DFT results

* tetragonal W<sub>3</sub>Ge<sub>4</sub> [I4/mmm]: r2SCAN meta-GGA E<sub>f</sub> 0.12 eV per atom
* tetragonal Al<sub>4</sub>C<sub>2</sub>SSe [I-4], +5.4% [100]/[001] shear strain: r2SCAN meta-GGA lowest ω<sub>opt</sub>(Γ) (< 0 if imaginary) 173.0 cm-1, direction-averaged optical dielectric constant 6.351, direction-averaged n(0) 2.520
* triclinic Hg<sub>2</sub>AsI<sub>2</sub> [P-1], external pressure of 2 GPa: M05 calculated smallest valence-to-conduction band gap at the same k-point 3.011 eV
* tetragonal Mg<sub>4</sub>RhAg [P4/mmm]: HISS+SOC (remark: without LO-TO splitting) ω<sub>max</sub>(Γ) 344 cm-1
* tetragonal LaCuGe<sub>3</sub> [I4mm]: PET-OMat-S (machine-learned potential) (remark: without LO-TO splitting) ω<sub>max</sub>(Γ) 224 cm-1
* tetragonal ZnPd<sub>2</sub>In [P4/mmm]: DFT (PBEsol) compression modulus 151 GPa
* half-Heusler TiIrAs: PET-OMAD-S (machine-learned potential) modulus of rigidity (Hill average) 49.03 GPa, Young's modulus (Voigt–Reuss–Hill average) 133.0 GPa, elastic constant C<sub>11</sub> 197.0 GPa, elastic constant C<sub>12</sub> 132.9 GPa, elastic constant C<sub>44</sub> 65.16 GPa, Voigt-Reuss-Hill Poisson ratio ν<sub>VRH</sub> 0.356
* orthorhombic AuAl [Pnma]: DFT (PBEsol) (remark: without LO-TO splitting) ω<sub>max</sub>(Γ) 335 cm-1
* tetragonal NaBeP [P4/nmm]: DFT-LDA E<sub>f</sub> -0.48 eV per atom
* Cs3RbAg2P2 [Pm]: SevenNet-l3i5 (machine-learned potential) cell volume per atom 36.0 Å³/atom
* monoclinic Mg<sub>2</sub>ScPd<sub>2</sub> [C2/m], ε_[001] = +1.6%, uniaxial: HSE06 hybrid DFT lowest ω<sub>opt</sub>(Γ) (< 0 if imaginary) 80.60 cm-1
* RuCuGa2 [P4/mmm]: LDA (VWN) density of states N(E) averaged over approximately E<sub>F</sub> ± 0.2 eV 0.493 states/eV per atom, mean Fermi velocity ⟨v<sub>F</sub>⟩ 5.315 10⁵ m/s
* triclinic Cd<sub>2</sub>Mg<sub>3</sub>ZnS<sub>2</sub>Se<sub>4</sub> [P1]: DFT (PBEsol) compression modulus 55 GPa
* tetragonal InSn<sub>3</sub> [I4/mmm]: MS1 mean Fermi velocity ⟨v<sub>F</sub>⟩ 12.92 10⁵ m/s
* tetragonal Sc<sub>6</sub>PtAuIn<sub>4</sub> [I4/mmm]: r2SCAN meta-GGA calculated band-gap energy 0.00 eV
* rock-salt InTe, -1.2% equibiaxial strain in (111): HSE06 hybrid DFT (remark: without LO-TO splitting) ω<sub>max</sub>(Γ) 83 cm-1
* orthorhombic Sc<sub>2</sub>Co<sub>2</sub>MnCuGe<sub>4</sub> [C222]: r2SCAN meta-GGA density of states N(E) averaged over approximately E<sub>F</sub> ± 0.2 eV 0.473 states/eV per atom, DOS spin polarization near E<sub>F</sub> -14.91 %, maximum atom-resolved spin moment 3.358 μB
* hR24-WB3 [R-3m]: SevenNet-0 (machine-learned potential) modulus of rigidity (Hill average) 117.1 GPa, Young's modulus (Voigt–Reuss–Hill average) 309.2 GPa, elastic constant C<sub>11</sub> 493.4 GPa, elastic constant C<sub>12</sub> 240.9 GPa, elastic constant C<sub>13</sub> 197.8 GPa, elastic constant C<sub>33</sub> 364.9 GPa
* orthorhombic NaMg<sub>3</sub>ZnPAs<sub>2</sub> [Pmm2]: r2SCAN meta-GGA (remark: doubtful) harmonic average of the effective mass of holes over crystal directions 0.397 m0
* tetragonal ZrPtPd<sub>2</sub> [P4/mmm]: PET-OMAD-S (machine-learned potential) cell volume per atom 15.7 Å³/atom
* monoclinic Ge<sub>2</sub>SeS<sub>2</sub> [Cc]: MACE-MPA-0 (machine-learned potential) cell volume per atom 32.4 Å³/atom
* orthorhombic HfSnO<sub>4</sub> [Cmmm], -1.5% equibiaxial strain in (001): PET-OMAD-S (machine-learned potential) directionally averaged lattice thermal conductivity κ<sub>L</sub> at 300 K 24.85 W/mK, mean phonon thermal conductivity κ<sub>ph</sub> at 300 K, excluding phonon-isotope scattering 25.23 W/mK
* monoclinic ZrTi<sub>3</sub>Si<sub>4</sub> [Cm], ε_[100] = -2%, uniaxial: HSE06 hybrid DFT calculated band-gap energy 0.00 eV
* orthorhombic LaIrPt [Imma]: BLYP (remark: doubtful: it includes the strain energy of another functional's geometry) E<sub>f</sub> -0.91 eV per atom
* trigonal Cu<sub>2</sub>Al<sub>3</sub> [P-3m1], +1.2% [11-20]/[0001] shear strain: DFT (PBEsol) (remark: without LO-TO splitting) ω<sub>max</sub>(Γ) 356 cm-1
* monoclinic Cd<sub>3</sub>In<sub>2</sub>GaP<sub>3</sub>Se<sub>3</sub> [Cm]: HSE06 hybrid DFT cell volume per atom 26.1 Å³/atom
* tetragonal Al<sub>4</sub>P<sub>3</sub>As [P-4m2], ε_[100] = +0.8%, uniaxial: r2SCAN meta-GGA cell volume per atom 21.1 Å³/atom
* trigonal SnSi<sub>4</sub>C<sub>5</sub> [P3m1]: r2SCAN meta-GGA harmonic average of the effective mass of holes over crystal directions 0.600 m0
* K3WS4 [I-43m]: DFT (PBEsol) cell volume per atom 27.6 Å³/atom
* orthorhombic InS [Pnnm], +0.5% equibiaxial strain in (001): B1WC calculated band-gap energy 2.23 eV [experiment: unstrained InS (orthorhombic, Pnnm): band gap = 1.9 eV]
* CoCuIn3 [P3m1]: SevenNet-0 (machine-learned potential) modulus of rigidity (Hill average) 19.69 GPa, Young's modulus (Voigt–Reuss–Hill average) 55.17 GPa, elastic constant C<sub>11</sub> 112.3 GPa, elastic constant C<sub>12</sub> 83.33 GPa, elastic constant C<sub>13</sub> 74.05 GPa, elastic constant C<sub>33</sub> 149.8 GPa
* trigonal MgHg<sub>5</sub>Se<sub>4</sub>Te<sub>2</sub> [P3m1], +2% equibiaxial strain in (0001): r2SCAN meta-GGA a-axis lattice constant 4.531 Å, cell length c 21.44 Å, density 6.964 g/cc, average distance from each atom to its closest neighbor 2.718 Å, shortest bond length from Te to its first coordination sphere 2.808 Å, largest Te–ligand distance in the first coordination shell 2.866 Å